Computed values

compound, symmetry, case, functional, remark, result
ZnInGaO₄, "R3m, #160", "O vacancy, ordered model, (1 Ga + 3 In)-coordinated O site, charge +2, no free-carrier scattering, averaged over directions", r²SCAN + T-matrix and Boltzmann transport, "this method missed its lab check on dopants that give free carriers; the defect's scattering is probably a little low; the real, disordered material conducts heat much less well; a lower structure may have been missed; this charge state may not be the stable one", threshold defect concentration (lowering the lattice thermal conductivity at 300 K by 10%) 5e+19 cm⁻³
[AsO₃(OH)]²⁻ anion in water, -, "tetrahedral, singlet", ωB97M-V/SMD//B3LYP-D4 with no outer waters, -, intrinsic atomic orbital charge on As 2.05 e; mean intrinsic atomic orbital charge per oxo ligand -1.18 e; intrinsic atomic orbital charge on the hydroxide ligand -0.51 e; intrinsic atomic orbital charge on the most positive H 0.404 e
"slab model of the monoclinic Hf₀.₅Zr₀.₅O₂ (110) surface (P21/c, free-standing, 8 cation layers)", -, "Hf and Zr in alternate planes, with 3 H2O taken up on each face per 38 Å² cell", r²SCAN+rVV10, not checked against measurements; sensitive to the arrangement of H, mean cation Bader charge in cation layer 7 (counted from the face with the higher vacuum level) 2.67 e; mean cation Bader charge in cation layer 8 (counted from the face with the higher vacuum level) 2.68 e
the gas-phase dissociative ionization e⁻ + Sn(OH)4 → Sn(OH)3 + OH⁺ + 2 e⁻, -, -, PBE0-D3(BJ)//ωB97X-D3(BJ), not checked against measurements, thermochemical threshold energy at 0 K 16.55 eV
an O vacancy near the interface of Al2O3 on Al0.25Ga0.75N(0001), -, "1.1 Å into the amorphous Al2O3 from interface 2, the N face, (000-1), of Al0.25Ga0.75N against Al2O3, total charge +1, reaction: H in the O vacancy → the vacancy + H on a nearby anion", HSE06, one path at one site in one model; not checked against measurements, forward barrier 2.16 eV
formation of GaCl₂H(g) from 1/2 Ga₂Cl₄H₂(s), -, "molecular crystal, space group C2/c, 2 formula units per primitive cell", r²SCAN-D4//rev-vdW-DF2, the same calculation in rev-vdW-DF2 missed its lab check on differences between like compounds, static sublimation energy (no vibrations) 94.4 kJ/mol; sublimation enthalpy at 298 K 89.0 kJ/mol
bare Ir(111) surface, -, "ordered monolayer of the thiol C18H38S (R-SH → RS* + ½ H2, R = octadecyl), 4.49 molecules per nm², 2 per cell", BEEF-vdW on rev-vdW-DF2 geometries, not checked against measurements; a thicker slab probably binds a little more strongly, "reaction energy per molecule (from the uncoated surface and the gas, negative if favourable) -2.38 eV"
non-crystalline In–Ga–Zn oxide with [In]:[Ga]:[Zn] = 3:1:1, -, "O atom (bonded to 3 In and 1 Ga; 2.82 Å from the defect) at an O vacancy holding one H (charge +1; as H on metal; the missing O was bonded to 2 In and 1 Ga; nearest metals Ga at 1.6 Å, In at 2.2 Å, In at 2.6 Å, In at 3.2 Å and In at 3.6 Å)", r2SCAN, such values missed their lab check; a learned potential made the glass, quadrupole coupling C_Q of ¹⁷O 3.81 MHz; field-gradient asymmetry η 0.38
the aqueous cleavage of the Si-N bond of Si(NH2)2(OH)-N(SiH3)2 (a cluster model of silicon nitride) by H3PO4, -, "3 further explicit waters, etchant at 1 mol/L, associative path", LC-ωPBE-D3(BJ)/SMD//B3LYP-D4, "this method missed its lab check; the change with temperature is unreliable; probably overstates the barrier, as another protonated group would leave first; ωB97M-V's Si-N barriers are far below those from measured etch rates", "log10 of the Eyring rate per bond in s⁻¹ (80 °C, 1 mol/L of etchant) 5.4; log10 of the Eyring rate per bond in s⁻¹ (160 °C, 1 mol/L of etchant) 6.8"
4H-SiC, -, "pair made of interstitial O and interstitial O, 4H polytype, charge 0, on the C site with 4 Si at 1.88 to 1.90 Å", r2SCAN, such values missed their lab check, initial-state C 1s binding-energy shift from the perfect crystal (one atom 0.9 Å from the defect's centre) 2.69 eV; initial-state Si 2p binding-energy shift from the perfect crystal (one atom 1.5 Å from the defect's centre) 0.60 eV; initial-state Si 2p binding-energy shift from the perfect crystal (mean over 2 atoms 2.4 Å from the defect's centre) -0.26 eV; initial-state C 1s binding-energy shift from the perfect crystal (mean over 2 atoms 2.6 Å from the defect's centre) -0.44 eV; initial-state Si 2p binding-energy shift from the perfect crystal (one atom 2.7 Å from the defect's centre) 0.61 eV; initial-state C 1s binding-energy shift from the perfect crystal (one atom 2.9 Å from the defect's centre) -0.14 eV
ligand transfer from Al(CH₃CH(CH₂)CH₃)3Cl* to Ti(CH₃)Cl₂* giving Al(CH₃CH(CH₂)CH₃)2Cl* and Ti(CH₃CH(CH₂)CH₃)(CH₃)Cl₂* on Al-terminated Al₃Ti(110), -, -, harmonic transition-state theory on r²SCAN+rVV10//rev-vdW-DF2, the same calculation in rev-vdW-DF2 missed its lab check on barriers, "log10 of the backward rate constant in s⁻¹ (300 °C, per site at unit coverages) -2.5"
gaseous CoMe, -, name: methylcobalt, binary-encounter-Bethe (BEB) theory on Hartree-Fock orbitals with an ωB97M-V threshold, not checked against measurements; Hartree-Fock's electronic state may differ from DFT's, total electron-impact ionization cross section at 50 eV 6.17 Å²; total electron-impact ionization cross section at 70 eV 6.40 Å²; total electron-impact ionization cross section at 100 eV 6.22 Å²; total electron-impact ionization cross section at 200 eV 5.13 Å²; total electron-impact ionization cross section at 500 eV 3.22 Å²; total electron-impact ionization cross section at 1000 eV 2.03 Å²